Calculated properties

At the HSE12s level, BaPb3(0001) (space group R-3m, #166) (5.7 Å film) shows an electron work function of 2.67 eV.
According to PBEsol, Ni2AuSn2(11-20) (space group P3m1, #156) (6.4 Å film) has an electron work function of 4.61 eV.
At the EV93 level, P_Se (site 4 of 8) in a sheet of Hf3Zr2S2Se8 (12.5% P) (remark: doubtful) shows an electron work function of 5.58 eV.
At the PBEsol level, La2ScTiO6(010) (space group P2_1/c, #14) (8.5 Å film) shows an electron work function of 2.60 eV.
According to vdW-DF-cx, Y3Zn2Al3(010) (space group Cmcm, #63) (10.5 Å film) has an electron work function of 2.78 eV.
At the MS-PBEl level, a (001) slab of WCr (about 12 Å thick, with Ta for the outermost W) shows an electron work function of 4.24 eV.
According to PBEsol, NiNbP2(11-20) (space group P6_3/mmc, #194) (8.4 Å film) has an electron work function of 4.52 eV.
According to PBEsol, a (010) slab of Mg5Rh6Bi (about 13 Å thick ({110} on the underlying cubic axes), with Zn for the outermost Mg) has an electron work function of 4.74 eV.
At the PBEsol level, Nb3WMo6(010) (space group P2_1/m, #11) (6.7 Å film) shows an electron work function of 4.71 eV.
At the HSE06 level, Pd5CuGa6(010) (space group Cmmm, #65) (6.5 Å film) shows an electron work function of 4.71 eV.
According to optB88-vdW, NbAuSe2(11-20) (space group P6_3/mmc, #194) (8.5 Å film) has an electron work function of 4.64 eV.
At the r2SCAN level, Ti2ZnAl3(100) (space group Cmmm, #65) (7.7 Å film) shows an electron work function of 4.20 eV.
At the r2SCAN+SOC level, the (001) surface of Hf2Zn3 (space group Cmcm) (8.4 Å film) shows an electron work function of 4.37 eV.
At the PBEsol level, L12 Ni3In(311) (6.7 Å film) shows an electron work function of 4.54 eV.
At the PBEsol level, ScPt2Si2(100) (space group P4/nmm, #129) (5.8 Å film) shows an electron work function of 4.55 eV.
According to rMS-RPBEl, the (10-10) surface of Ca3IrAl3Si2 (space group P-62m) (5.9 Å film) has an electron work function of 3.07 eV.
According to vdW-DF3-opt2, the (110) surface of Ca3AgIn2 (space group P4/mmm) (7.8 Å film) has an electron work function of 3.52 eV.
At the r2SCAN level, Mg2Pt(101) (space group I4/mcm, #140) (6.3 Å film) shows an electron work function of 3.91 eV.
According to MS-B86bl, PdPtGe(100) (space group P4/nmm, #129) (3.8 Å film) has an electron work function of 4.72 eV.
At the r2SCAN level, Nb2Ru6B(111) (space group Fm-3m, #225) (9.1 Å film) shows an electron work function of 4.94 eV.
At the r2SCAN level, a (001) slab of CaCo4Sn6 (about 9 Å thick (on the ordered crystal's own axes), with Pb for the outermost Sn) shows an electron work function of 4.30 eV.
At the LDA level, ZrNb2N(100) (space group P4/nmm, #129) (6.6 Å film) shows an electron work function of 3.76 eV.
According to HSEsol, Zr2Ni2Sn(100) (space group P4_2/mnm, #136) (10.5 Å film) has an electron work function of 3.59 eV.
At the PBEsol level, the (010) surface of Rh3CuZn2 (space group Cmmm) (6.3 Å film) shows an electron work function of 5.04 eV.